Computed values

bare Cu(111), ordered monolayer of the sulfonic acid C18H38O3S (R-SO3H → RSO3* + ½ H2, R = octadecyl), 3.64 molecules per nm², 1 per cell / optB88-vdW on rev-vdW-DF2 geometries (remark: not checked against measurements; noisy by about 0.05 eV) / surface work function prior to functionalisation: 5.10 eV
bare Mo(110), ordered monolayer of the carboxylic acid C3H6O2 (R-COOH → RCOO* + ½ H2, R = ethyl), 4.09 molecules per nm², 2 per cell / rev-vdW-DF2 (remark: not checked against measurements) / surface work function prior to functionalisation: 4.85 eV
clean silver (111) surface, ordered monolayer of the thiol C8H18S (R-SH → RS* + ½ H2, R = octyl), surface density 5.56 molecules per nm², 2 in each cell / BEEF-vdW on rev-vdW-DF2 geometries (remark: not checked against measurements) / surface work function prior to functionalisation: 4.65 eV
clean tungsten (110) surface, ordered monolayer of the thiol C12H23F3S (R-SH → RS* + ½ H2, R = 12,12,12-trifluorododecyl), surface density 4.72 molecules per nm², 1 in each cell / optB88-vdW on rev-vdW-DF2 geometries (remark: not checked against measurements; noisy by about 0.05 eV) / surface work function prior to functionalisation: 5.07 eV
bare Ir(111), ordered monolayer of the phosphonic acid C8H19O3P (R-PO(OH)2 → RPO3H* + ½ H2, R = octyl), 4.49 molecules per nm², 2 per cell / r2SCAN+rVV10 on rev-vdW-DF2 geometries (remark: not checked against measurements) / surface work function prior to functionalisation: 5.64 eV
clean ruthenium (0001) surface, ordered monolayer of the carboxylic acid C13H26O2 (R-COOH → RCOO* + ½ H2, R = dodecyl), surface density 5.29 molecules per nm², 1 in each cell / optB88-vdW on rev-vdW-DF2 geometries (remark: not checked against measurements; noisy by about 0.05 eV) / surface work function prior to functionalisation: 5.31 eV
bare TiN(100), ordered monolayer of the phosphonic acid C18H39O3P (R-PO(OH)2 → RPO3* + H2, R = octadecyl), 4.48 molecules per nm², 2 per cell / rev-vdW-DF2 (remark: not checked against measurements) / surface work function prior to functionalisation: 3.19 eV
clean tantalum (110) surface, ordered monolayer of the thiol C12H26S (R-SH → RS* + ½ H2, R = dodecyl), surface density 5.21 molecules per nm², 2 in each cell / optB88-vdW on rev-vdW-DF2 geometries (remark: not checked against measurements; noisy by about 0.05 eV) / surface work function prior to functionalisation: 4.99 eV
clean cobalt (0001) surface, ordered monolayer of the phosphonic acid C6H7O3P (R-PO(OH)2 → RPO3* + H2, R = phenyl), surface density 3.17 molecules per nm², 1 in each cell / optB88-vdW on rev-vdW-DF2 geometries (remark: not checked against measurements; noisy by about 0.05 eV) / surface work function prior to functionalisation: 5.24 eV